DFT results

When InGa (P4/mmm) is calculated with DFT-r2SCAN, the volume is 22.2 Å³ per atom.
We ran DFT-r2SCAN on AlCdInO₄ (R3m) and found that its formation energy is -2.15 eV per atom.